First-principles data

Calculations on the magnesium boride Mg<sub>2</sub>B [P-3m1] with r²SCAN yield an electronic density of states near the Fermi level (within about 0.2 eV) of 0.264 states/eV per atom.

Calculations on intermetallic YPt<sub>2</sub>Cu [P4/mmm] with LDA yield an electronic density of states near the Fermi level (within about 0.4 eV) of 0.169 states/eV per atom.

Calculations on the zinc indium antimonide Zn<sub>2</sub>InSb<sub>2</sub> [P-3m1] with r²SCAN yield an average volume per atom of 25.0 Å³/atom.

Calculations on intermetallic FeCd<sub>6</sub> [Cmcm] with r²SCAN yield an electronic density of states near the Fermi level (within about 0.4 eV) of 0.433 states/eV per atom, a spin polarisation near the Fermi level of -40.24 % and a highest spin magnetic moment among all atomic sites of 2.760 Bohr magnetons.

Calculations on a (11-20)-oriented surface of ordered PbS<sub>0.2</sub>Te<sub>0.8</sub> [R-3m] (slab thickness = 9.0 Å) with GGA-PBEsol yield a calculated direct band gap of 0.949 eV.

Calculations on a (110)-oriented surface of intermetallic IrPdCuGa [F-43m] (slab thickness = 8.4 Å) with HSE yield a calculated E<sub>g</sub> of 0.00 eV.

With GGA-PBEsol, we obtain for intermetallic MnCu<sub>4</sub>In [P6<sub>3</sub>mc] a lattice parameter a of 4.870 Å, a lattice parameter c of 7.816 Å, a density ρ of 8.769 g/cc, an average nearest-neighbor distance of 2.537 Å and a shortest interatomic distance of 2.393 Å.

Calculations on a substitutional Hg impurity at the Ga site (Hg<sub>Ga</sub>) in orthorhombic LaGaO<sub>3</sub> (1 of 8 replaced) with r²SCAN+rVV10 (remark: doubtful: it includes the strain energy of another functional's geometry) yield a substitutional energy of 6.97 eV.